Simulation summary

Calculations on PtSi2 (Fm-3m) with DFT (r2SCAN) yield a volume of 16.0 Å³/atom.

With optPBE-vdW, we obtain for KAlO2 (Pna2_1) (cell parameters taken from AgAlO2) a calculated band gap of 4.53 eV.

Calculations on TiCuPtAl (F-43m) with DFT (r2SCAN) yield a calculated band gap of 0.00 eV.

With DD-RSH-CAM, we obtain for NaO (P4_2/mnm) a calculated band gap of 7.01 eV.